According to r2SCAN+rVV10, the reaction Zn-O + H2O → Zn-OH + H-O of one molecule with one Zn-O bond in a-Zn2SiO4 (at one 1.93 Å bond picked for a low transition state, with the attacked Zn bonded to 4 O, and the leaving O to 1 Si and 2 Zn at angles of 107° and 117° to the bond, with the molecule beside it, before it reacts) (remark: a learned potential made the glass; other bonds change too) has a distance from the attacked Zn to the leaving O of 1.91 Å, a distance from the attacked Zn to the molecule's O of 4.16 Å, a distance from the molecule's O to the transferred H of 0.98 Å and a distance from the leaving O to the transferred H of 3.85 Å.